a-InGaZnO4, O atom (bonded to 1 Ga and 2 Zn; 3.30 Å from the defect) at interstitial H (charge -1; as a hydroxyl; nearest metals Ga at 2.6 Å, Zn at 2.6 Å, Zn at 2.7 Å, In at 3.0 Å and Ga at 3.2 Å) by DFT-r2SCAN (remark: not checked against measurements; a learned potential made the glass; it may ionize in a larger cell; metals trap two of the electrons, and in HSE06 such forms are almost never as stable as charge +1; includes a lasting rearrangement of the glass; without the cell's charged background, about 0.2 eV higher per unit of positive charge; with the core hole its sign may differ) => O 1s binding energy shift without final-state effects, relative to the O average in the defect-free film -0.23 eV, O 1s binding energy shift in the initial-state approximation, relative to the same atom without the defect -0.18 eV
α-cristobalite SiO2(101) slab with single (Q3) silanols at a coverage of 4.9 nm⁻², C atom (in C12H34N4Zr; bonded to 3 H and C; C-C 1.52 Å) of reacted Zr(NEtMe)4 (turned into C12H34N4Zr (with H2 from the slab, on O)), at a coverage of 0.61/nm² by HSE06 ΔSCF on r2SCAN+rVV10 geometries (remark: not checked against measurements; other products may be lower) => core-level C 1s binding-energy shift (relative to C bonded to 3 H and C in gaseous Zr(NEtMe)4) 0.56 eV